Task: estimate the LC-ωPBE-D3(BJ)/SMD//B3LYP-D4 result for the scission of the Si-N bond of SiF3-NHSi(NH2)3 (a Si3N4 model cluster) by OH⁻ in aqueous solution (3 extra explicit H2O, [etchant] = 1 M, associative pathway) (remark: this method missed its lab check; in ωB97M-V/SMD it lies below a neighboring minimum, so is no barrier from that side).
Answer: relative Gibbs energy of the third transition state (hydrogen transfer, 25 °C, separated reactants = 0) -24.1 kJ mol⁻¹